DFT results

* monoclinic ordered Hg₀.₅Zn₀.₅SnS₂ in C2/m, No. 12: HSE06 electron band mass 0.23 m_e
* rhombohedral NaLiTiTeO₆ in R3, No. 146: r2SCAN+D3(BJ)-ATM (remark: doubtful) electron band mass 1.18 m_e
* trigonal CsK₂I₃ in P3̄m1, No. 164: N12 electron band mass 0.35 m_e
* CaMgSe2 in R-3m: PBEsol+D3(BJ) electron band mass 0.39 m_e
* tetragonal K₂MoOBr₅ in I4mm, No. 107: LDA (remark: doubtful: the gap is so narrow that the bands may be inverted) electron band mass 1.29 m_e
* Ca2GaNbO6 in I4/m: LDA (remark: doubtful) electron band mass 2.29 m_e
* monoclinic In₃AlGa₃SbAs₆ in Cm, No. 8: HSE06 electron band mass 0.05 m_e
* cubic SrThF₆ in Fm3̄m, No. 225: GGA-PBEsol electron band mass 0.66 m_e